Simulation summary

a regular Hf-O bond near the interface of amorphous HfO2 on amorphous InGaZn4O7, 0.9 Å into the amorphous HfO2 from interface 1, total charge 0, reaction: Hf-O + H2 → Hf-H + H-O / r2SCAN (remark: one path at one site in one model; an end point may not be fully relaxed; the path dips below its start; not checked against measurements) / energy of the initial state with respect to the neutral site plus free H2: 1.58 eV
clean Si(001)-2×1, gain peak (mostly the Si-H stretch of SiH3 bonded to Si; the lower in wavenumber of 2 such) in the infrared difference spectrum (after less before, reacting groups only, field normal to the surface, 20 cm-1 line width) of the step Si2H6(g) → Si2H5* + H* (at neighbouring atoms of two dimers in one row (bare Si and bare Ge)), 2.4 nm² cell / r2SCAN+rVV10 (remark: the product may have lower forms) / harmonic frequency: 2191 cm⁻¹
surface reaction CHCHCHCHC_ads → CHCHCHCH_ads + C_ads on Si-terminated MoSi2(112) in the tetragonal phase / optB88-vdW//rev-vdW-DF2 (remark: not checked against measurements; the surface itself rearranges) / ΔE of reaction with adsorbates at infinite separation: 1.28 eV
the reaction Mo(acac)2* + H* → Mo(acac)* + Hacac* on Mo(321), Hacac: acetylacetone (enol), acac: acetylacetonate / r2SCAN+rVV10//rev-vdW-DF2 (remark: the same calculation in rev-vdW-DF2 missed its lab check; a much lower path may exist; DFT didn't follow the whole path) / activation barrier with respect to the separately adsorbed reactants: 2.70 eV
the aqueous equilibrium [TaO(OH)3(H2O)2] + C4H7NO4 ⇌ [Ta(C4H5NO4)(OH)3] + 3 H2O, ligand, in any protonation state: L-aspartate / r2SCAN-D4/SMD//B3LYP-D4 with 12 explicit outer waters (remark: not checked against measurements, and ωB97M-V/SMD's mean absolute error on binding constants is 1.8 log units) / common logarithm of the reaction equilibrium constant at 25 °C: 2.7
bare monoclinic HfO2(-111), surface Hf atom (bonded to 7 O, and to Cl of the adsorbate; 1.5 Å below the adsorbate-free surface's top heavy atom) beside the adsorbed product of the step HfCl3* → HfCl2* + Cl* (earlier: HfCl4 dissociates at its bond to Cl), coverage 0.76 per nm² / HSE06 ΔSCF on r2SCAN+rVV10 geometries (remark: its lab check passed, but had no case like this; the product may have lower forms; less sure for a transition metal in a compound) / Hf 4f7/2 binding energy shift relative to the substrate peak: 0.04 eV
OH-terminated α-cristobalite SiO2(101) bearing 4.9 single Si–OH groups per square nanometer, O atom (in H3OSi; bonded to H and Si; accepting an H bond from O, donating an H bond to O) of the adsorbed product of the step O-SiH2I* + H2O → O-SiH2(OH)* + HI (earlier: SiH2I2 binds at O-H and loses I as HI), coverage 0.61 × 10¹⁴ cm⁻² / HSE06 ΔSCF on r2SCAN+rVV10 geometries (remark: its lab check passed, but had no case like this; the product may have lower forms) / binding energy E_b of the oxygen 1s level with respect to the vacuum level of the surface without adsorbates (calibrated to one measured line): 538.39 eV / O 1s binding energy shift relative to the substrate peak: 0.44 eV
an O vacancy with added F near the interface of amorphous HfO2 on amorphous In2O3, 5.4 Å into the amorphous HfO2 from interface 1 / HISS (remark: one site in one model; not checked against measurements) / F binding energy at fixed charge state q = +1 (free-atom reference, positive = bound): 7.39 eV
bare Ir(111) slab, N atom (in N2; bonded to N) of reacted N2O (split into N2 (on Ir) and O (on Ir)), coverage 0.98 × 10¹⁴ cm⁻² / PBEsol ΔSCF on r2SCAN+rVV10 geometries (remark: not checked against measurements; other products may be lower) / N 1s core-level shift (CLS) in binding energy from N bonded to N in the free N2O molecule, after addition of the adsorbate-free work function: -3.89 eV
gaseous SiMe2(NC4H8), name: dimethyl(pyrrolidino)silicon / ωB97M-V//ωB97X-D3(BJ) (remark: not checked against measurements) / vertical IE: 6.28 eV / adiabatic ionization energy (AIE): 5.17 eV / VEA: 0.26 eV / adiabatic electron affinity EA_ad: 0.92 eV / first VDE of the corresponding monoanion: 1.67 eV
cubic GaSb (space group F-43m), cadmium replacing gallium at the intrinsic stacking fault on the (111) plane, defect charge of -1 / r2SCAN (remark: not checked against measurements) / dopant segregation energy at the site closest to the fault plane, taken from the side of the polar fault with the lower dopant energy, negative values meaning segregation is favored: -0.012 eV
melt-quenched amorphous InGaZnO4 (quench rate 270 K/ps), O atom (bonded to 4 In at 2.07 to 2.41 Å), sample 7, generated by quenching, no defect introduced / LAK on r2SCAN geometries (remark: such values missed their lab check; a learned potential made the glass) / C_Q(¹⁷O): -2.81 MHz
4H-SiC, As_Si–V_Si pair, 4H polytype, charge -1, spin 1, on the quasi-cubic site of Si and the quasi-cubic site of Si, about C1 symmetry, nucleus: C with 3 Si at 1.83 to 1.85 Å, 3.4 Å from the atom with the most spin / PBEsol on HSE06 geometries / carbon-13 contact hyperfine coupling: 47.1 MHz / dipolar part of the ¹³C hyperfine interaction, (A∥ − A_iso)/2: 23.7 MHz / N↑ − N↓ in the atom's Voronoi cell: 0.554 electrons
splitting of chemisorbed CH2NH into adsorbed CHNH and a hydrogen adatom on Al-terminated Al3Ta(110) / r2SCAN+rVV10//rev-vdW-DF2 (remark: the same calculation in rev-vdW-DF2 missed its lab check) / forward barrier E_a,fwd, referenced to the adsorbed reactant: 1.09 eV / apparent activation energy relative to the gas-phase reactant: -0.58 eV
Hf2Si2O5N2 glass, reaction Si-N + HF → Si-F + H-N of one molecule with one Si-N bond, one site selected as typical, initial bond length 1.7 Å, attacked Si linked to 2 O and 2 N, leaving-group N to 3 Si at 122° and 123° to the bond being broken / r2SCAN+rVV10 (remark: a learned potential made the glass; the attacked bond doesn't fully break) / calculated zone-centre energy gap of the cell at the product geometry: 3.27 eV
gas-phase dissociation TeHMe → TeMe + H / ωB97M-V//ωB97X-D3(BJ) (remark: not checked against measurements) / D_0: 2.65 eV
bare Ru(0001) slab, surface Ru atom (bonded to 9 Ru, and to F of the adsorbate; level with the adsorbate-free surface's top heavy atom; one of 11 alike) beside the adsorbed product of the step WF4* → WF3* + F* (earlier: WF6 dissociates at its bond to F, then the fragment gives F to the face), coverage 0.99 × 10¹⁴ cm⁻² / r2SCAN on r2SCAN+rVV10 geometries (remark: the product may have lower forms) / ground-state Bader charge of Ru: 0.16 e / net Bader charge of the core-ionized ruthenium atom, core-hole charge included: -0.13 e / initial-state Ru 3d5/2 CLS range over like atoms (max − min): 0.15 eV
the reaction CH3OH* → CH3* + OH* on Si-terminated IrSi(011) (axes b < a < c) / harmonic transition-state theory on rev-vdW-DF2 (remark: this method missed its lab check on barriers) / base-10 logarithm of the forward reaction rate constant in s⁻¹ at 200 °C: 2.5 / base-10 logarithm of the forward reaction rate constant in s⁻¹ at 300 °C: 4.4 / base-10 logarithm of the forward reaction rate constant in s⁻¹ at 400 °C: 5.8 / 300 °C reverse rate constant per site at unit coverages, log10(k/s⁻¹): -11.4 / log10 of the reaction probability per incident gas molecule at 300 °C: -3.9
aqueous conversion of [Ni(C2H8N2)(OH)(H2O)3]⁺ (octahedral, triplet, ligand bound by 2 amine N) to [Ni(C2H8N2)(OH)(H2O)]⁺ (square planar, singlet, ligand bound by 2 amine N), balanced by liquid water; ligand, in any protonation state: ethylenediamine / r2SCAN-D4/SMD//B3LYP-D4 with no outer waters (remark: not checked against measurements) / standard Gibbs free energy change at 25 °C: 30.5 kJ mol⁻¹
isolated neutral Na–Y atom pair, lowest-energy electronic solution found / scalar-relativistic r2SCAN / HOMO level at 0.2 Å separation: -4.97 eV / HOMO level at 0.25 Å separation: -5.13 eV / HOMO level at 0.3 Å separation: -5.16 eV / HOMO level at 0.35 Å separation: -4.71 eV / HOMO level at 0.4 Å separation: -4.51 eV / HOMO level at 0.45 Å separation: -4.23 eV
Mo3Si(110) slab with one As atom substituted at the Mo site 1.5 Å below its Si-terminated surface, off-site relaxation of As / BEEF-vdW on rescaled rev-vdW-DF2 geometries (remark: the same calculation in rev-vdW-DF2 missed its lab check on pure metals) / ΔE_sub (As from AsH3(g) − 3/2 H2(g), Mo to Mo(s)): -0.05 eV / E_segr from a like site at 4.1 Å depth to this site (negative if exothermic): -1.16 eV
(0001)-oriented hexagonal La2O3 with a hydroxylated surface carrying 10.0 OH sites per nm², Hf atom (in C6H18HfN3; bonded to 3 N, and to 3 O of the surface) of the adsorbed product of the step O-H* + Hf(NMe2)4 → O-Hf(NMe2)3* + HNMe2, coverage 0.83 × 10¹⁴ cm⁻² / r2SCAN ΔSCF on r2SCAN+rVV10 geometries (remark: its lab check passed, but had no case like this; one of several forms of this termination; the surface is metastable, as it has a lower form; its calibration, in a metal, may not carry over; the product may have lower forms; a little less sure, as it converged slowly; less sure for a transition metal in a compound) / binding energy E_b of the hafnium 4f7/2 level with respect to the vacuum level of the surface without adsorbates (calibrated to one measured line): 18.67 eV
180° ferroelectric domain wall parallel to (010) in the polar orthorhombic (Pca2_1) phase of ZrO2, with the tetragonal pattern reversed and the polar layers shifted by half a cell, at +1% biaxial strain across the polar axis / HSE06 on r2SCAN+rVV10 geometries (remark: not checked against measurements) / domain wall energy: 245.6 mJ/m² / barrier for rigid one-step wall motion, O staying in its cation tetrahedron: 311.9 mJ/m²
amorphous In-Ga oxide (In:Ga = 3:1), In atom (bonded to 5 O; to 6 O without the defect; 2.68 Å from the defect) at an O vacancy holding one H (charge +1; as H on metal; the missing O was bonded to 2 In and 2 Ga; nearest metals Ga at 2.0 Å, In at 2.1 Å, Ga at 2.3 Å, In at 2.7 Å and Ga at 3.3 Å) / LAK on r2SCAN geometries (remark: such values missed their lab check, which had only other elements; a learned potential made the glass) / ¹¹⁵In NMR quadrupolar coupling parameter C_Q: 260 MHz